First-principles data

| compound | case | functional | remark | result |
|---|---|---|---|---|
| one C atom replacing Si in the vicinity of the SiO$_2$/4H-SiC(1$\bar{1}$00) interface | 1.3 Å from interface 1 in a-SiO$_2$, coordinated by 4 O | HSE06 | one site in one model; this method missed its lab check | isotropic O-17 hyperfine coupling of the atom with the most spin (charge state +1) -42.4 MHz |
| interstitial oxygen near the interface between amorphous HfO$_2$ and the underlying amorphous InGa$_3$Zn$_2$O$_8$ | 0.7 Å deep in the amorphous HfO$_2$ measured from interface #1, number of bonds: 1 to O for charge +2 e, 2 to Hf and 2 to Zn for charge -2 e | HSE06 | one site in one model; this method missed its lab check | isotropic O-17 hyperfine coupling of the atom with the most spin (charge state -1) -65.6 MHz |
| Sn on In's site with added F near the interface of amorphous HfO2 on amorphous In2O3 | 0.3 Å into the amorphous In2O3 from interface 1 | HSE06 | one site in one model; this method missed its lab check | isotropic O-17 hyperfine coupling of the atom with the most spin (charge state +1) -69.1 MHz |
| interstitial oxygen near the interface between amorphous HfO$_2$ and the underlying amorphous InGaZnO$_4$ | 1.1 Å into the amorphous HfO2 from interface 2, bonded to 1 Hf + 1 O + 1 Zn at charge +2, bonded to 3 Hf at charge -2 | HSE06 | one site in one model; its depth differs with its charge; this method missed its lab check | isotropic O-17 hyperfine coupling of the atom with the most spin (charge state +1) -47.9 MHz |